DFT results

Q: What does DFT (r2SCAN) give for Bi12ZrO20 (space group I23)?
A: The rigidity modulus is 32.5 GPa and the Young's modulus E is 82 GPa.

Q: What does DFT (r2SCAN) give for monoclinic Cu2Al6O17B4 (100) (space group Cm, #8) (remark: may be polar)?
A: The specific surface energy is 1.15 J/m².

Q: What does DFT (r2SCAN) give for triclinic Co13Fe2 (02-3) (space group P-1, #2)?
A: The specific surface energy is 2.42 J/m².

Task: estimate the r²SCAN+rVV10 result for orthorhombic SrRbBr3 (space group Cmcm, #63).
Answer: density 3.81 g/cm³, formation energy with respect to competing phases 17 meV atom⁻¹ and E_coh per atom 3.70 eV atom⁻¹

Q: What does DFT (r2SCAN) give for rhombohedral ordered YTe0.5Se0.5 (space group R3m, #160)?
A: The bulk modulus is 74 GPa.

Task: estimate the DFT (r2SCAN) result for hexagonal Ti5Sb (space group P-62m, #189).
Answer: density 5.64 g/cm³, formation energy with respect to competing phases 92 meV atom⁻¹, E_coh per atom 4.53 eV atom⁻¹ and D(EF) 1.00 per eV per atom

Task: estimate the derived from r²SCAN and from the RPA on formation and cohesion (on r²SCAN's orbitals) result for hexagonal ZnCo7 (space group P-6m2, #187).
Answer: RPA correction to the DFT formation energy 0.001 eV atom⁻¹

Q: What does hybrid DFT (HSE06) give for monoclinic (C5H9N2)(HF2) (space group P2_1/m, #11)?
A: The calculated direct gap Eg^dir is 5.27 eV.